Computed values

Within transition-state theory on rev-vdW-DF2//r2SCAN+rVV10, tricarbonyl(1,3-cyclohexadiene)ruthenium adsorbed on W(110) (clean surface) (slab cell with a surface area of 1.13 nm²) (remark: this method missed its lab check on desorption) is found to have an Arrhenius activation energy for molecular desorption (250 °C) of 5.07 eV, a log10 k$_{des}$ (k$_{des}$ in s⁻¹) for desorption of the intact molecule at 150 °C of -38.7, a log10 k$_{des}$ (k$_{des}$ in s⁻¹) for desorption of the intact molecule at 250 °C of -27.2, a log10 k$_{des}$ (k$_{des}$ in s⁻¹) for desorption of the intact molecule at 350 °C of -19.4 and a log10 k$_{des}$ (k$_{des}$ in s⁻¹) for desorption of the intact molecule at 450 °C of -13.7.
Within transition-state theory on rev-vdW-DF2//r2SCAN+rVV10, WCl5 adsorbed on a full inhibitor layer of bis(dimethylamino)dimethylsilane (bound by SiMe2(NMe2)2 + H* → SiC4H12N* + C2H7N; 2.1 per nm²) on amorphous SiO2 with 4.1 OH per nm² (1.45 nm² cell) (remark: not checked against measurements; one patch of a glass that a learned potential made; the slab has a lower form; with estimated vibrations) is found to have an Arrhenius activation energy for molecular desorption (400 °C) of 0.84 eV, a log10 k$_{des}$ (k$_{des}$ in s⁻¹) for desorption of the intact molecule at 250 °C of 9.0, a log10 k$_{des}$ (k$_{des}$ in s⁻¹) for desorption of the intact molecule at 400 °C of 10.8 and a log10 k$_{des}$ (k$_{des}$ in s⁻¹) for desorption of the intact molecule at 550 °C of 12.0.
RuO4 adsorbed on a full inhibitor layer of benzenethiol (bound by PhSH + NH2* → C6H5S* + NH3; 3.4 per nm²), less one molecule per cell, on amorphous Si$_{3}$N$_{4}$ with surface densities of 4.3 NH$_{2}$ and 4.3 NH per nm² (slab cell with a surface area of 1.16 nm²) was studied in transition-state theory on r2SCAN+rVV10 (remark: not checked against measurements; one patch of a glass that a learned potential made; the slab has a lower form; with estimated vibrations), where its Arrhenius activation energy for molecular desorption (250 °C) equals 0.47 eV, its log10 of the prefactor of molecular desorption in s⁻¹ at 250 °C equals 15.4, its log10 k$_{des}$ (k$_{des}$ in s⁻¹) for desorption of the intact molecule at 150 °C equals 9.8, its log10 k$_{des}$ (k$_{des}$ in s⁻¹) for desorption of the intact molecule at 250 °C equals 10.9 and its log10 k$_{des}$ (k$_{des}$ in s⁻¹) for desorption of the intact molecule at 350 °C equals 11.6.
H2O adsorbed on a full inhibitor layer of trimethoxy(propyl)silane (bound by Si(nPr)(OMe)3 + H* → SiC5H13O2* + CH4O; 2.5 per nm²) on amorphous HfO$_{2}$ film surface with an areal OH density of 6.7/nm² (slab cell with a surface area of 1.19 nm²) was studied in transition-state theory on rev-vdW-DF2//r2SCAN+rVV10 (remark: r2SCAN+rVV10 missed its lab check on layers' densities and losses; one patch of a glass that a learned potential made), where its Arrhenius activation energy for molecular desorption (250 °C) equals 0.44 eV, its log10 k$_{des}$ (k$_{des}$ in s⁻¹) for desorption of the intact molecule at 150 °C equals 10.7, its log10 k$_{des}$ (k$_{des}$ in s⁻¹) for desorption of the intact molecule at 250 °C equals 11.8, its log10 k$_{des}$ (k$_{des}$ in s⁻¹) for desorption of the intact molecule at 350 °C equals 12.4 and its log10 k$_{des}$ (k$_{des}$ in s⁻¹) for desorption of the intact molecule at 450 °C equals 12.9.
Within transition-state theory on rev-vdW-DF2//r2SCAN+rVV10, bis(ethylbenzene)molybdenum adsorbed on a full inhibitor layer of bis(dimethylamino)dimethylsilane (bound by SiMe2(NMe2)2 → SiC6H17N2* + ½ H2; 2.0 per nm²) on Mo(110) (clean surface) (slab cell with a surface area of 1.54 nm²) (remark: not checked against measurements; a structure isn't fully relaxed; with estimated vibrations) is found to have an Arrhenius activation energy for molecular desorption (250 °C) of 0.62 eV, a log10 k$_{des}$ (k$_{des}$ in s⁻¹) for desorption of the intact molecule at 150 °C of 11.0 and a log10 k$_{des}$ (k$_{des}$ in s⁻¹) for desorption of the intact molecule at 250 °C of 12.5.
Within transition-state theory on r2SCAN+rVV10, HfCl4 adsorbed on a full inhibitor layer of diethyl sulfide (bound by Et2S → C2H5S* + C2H5*; 2.5 per nm²), less one molecule per cell, on Ru(0001) (clean surface) (slab cell with a surface area of 1.57 nm²) (remark: not checked against measurements; with estimated vibrations) is found to have an Arrhenius activation energy for molecular desorption (250 °C) of 2.85 eV, a log10 of the prefactor of molecular desorption in s⁻¹ at 250 °C of 17.6, a log10 k$_{des}$ (k$_{des}$ in s⁻¹) for desorption of the intact molecule at 150 °C of -16.4, a log10 k$_{des}$ (k$_{des}$ in s⁻¹) for desorption of the intact molecule at 250 °C of -9.9 and a log10 k$_{des}$ (k$_{des}$ in s⁻¹) for desorption of the intact molecule at 350 °C of -5.5.
H2O adsorbed on a full inhibitor layer of ethanol (bound by EtOH + OH* → C2H5O* + H2O; 5.4 per nm²) on amorphous Al$_{2}$O$_{3}$ film surface with an areal OH density of 7.2/nm² (slab cell with a surface area of 1.11 nm²) was studied in transition-state theory on HSE06-D3(BJ)//r2SCAN+rVV10 (remark: r2SCAN+rVV10 missed its lab check on layers' densities and losses; one patch of a glass that a learned potential made; the reference surface relaxed to a lower form; the slab has a lower form), where its Arrhenius activation energy for molecular desorption (250 °C) equals 0.63 eV, its log10 k$_{des}$ (k$_{des}$ in s⁻¹) for desorption of the intact molecule at 150 °C equals 8.6, its log10 k$_{des}$ (k$_{des}$ in s⁻¹) for desorption of the intact molecule at 250 °C equals 10.0, its log10 k$_{des}$ (k$_{des}$ in s⁻¹) for desorption of the intact molecule at 350 °C equals 11.0 and its log10 k$_{des}$ (k$_{des}$ in s⁻¹) for desorption of the intact molecule at 450 °C equals 11.7.
Tetrakis(dimethylamido)hafnium adsorbed on bare TiN(100) (1.16 nm² cell) was studied in transition-state theory on optB88-vdW//r2SCAN+rVV10 (remark: not checked against measurements), where its Arrhenius activation energy for molecular desorption (250 °C) equals 2.70 eV, its log10 k$_{des}$ (k$_{des}$ in s⁻¹) for desorption of the intact molecule at 150 °C equals -8.6, its log10 k$_{des}$ (k$_{des}$ in s⁻¹) for desorption of the intact molecule at 250 °C equals -2.5, its log10 k$_{des}$ (k$_{des}$ in s⁻¹) for desorption of the intact molecule at 350 °C equals 1.7 and its log10 k$_{des}$ (k$_{des}$ in s⁻¹) for desorption of the intact molecule at 450 °C equals 4.7.
1-hexyne adsorbed on Cu(111) (clean surface) (slab cell with a surface area of 0.88 nm²) was studied in transition-state theory on optB88-vdW//r2SCAN+rVV10 (remark: not checked against measurements), where its Arrhenius activation energy for molecular desorption (250 °C) equals 1.45 eV, its log10 k$_{des}$ (k$_{des}$ in s⁻¹) for desorption of the intact molecule at 150 °C equals 1.6, its log10 k$_{des}$ (k$_{des}$ in s⁻¹) for desorption of the intact molecule at 250 °C equals 5.0, its log10 k$_{des}$ (k$_{des}$ in s⁻¹) for desorption of the intact molecule at 350 °C equals 7.2 and its log10 k$_{des}$ (k$_{des}$ in s⁻¹) for desorption of the intact molecule at 450 °C equals 8.8.